DFT results

Crystal & Case & Theory & Remark & Result \\
\hline
low-density a-InGaZnO4 (ρ = 4.75 g/cm³) & O atom (bonded to 1 In, 1 Ga and 1 Zn; 2.86 Å from the defect) at interstitial H (charge -1; as H on metal; nearest metals Ga at 1.6 Å, In at 2.2 Å, Zn at 3.5 Å, Zn at 3.8 Å and In at 4.0 Å) & r2SCAN meta-GGA & not checked against measurements; a learned potential made the glass; usually not the lowest form at this charge; without the cell's charged background, about 0.2 eV higher per unit of positive charge; with the core hole its sign may differ & initial-state chemical shift of the O 1s binding energy from its mean in the defect-free film 0.15 eV; initial-state O 1s core-level shift (CLS) from the same atom's binding energy in the pristine structure -0.19 eV \\
low-cristobalite SiO2 (101) facet terminated by single silanols at 4.9/nm² & N atom (in a molecule with no bond to the surface; bonded to 2 C and Si; accepting an H bond from O) of intact adsorbed SiH(NMe2)3, coverage 0.61 per nm² & HSE06 ΔSCF on r2SCAN+rVV10 geometries & its lab check passed, but had no case like this & N 1s core ionization energy (relative to the vacuum level of the surface with no adsorbate, calibrated using one experimental peak) 404.14 eV \\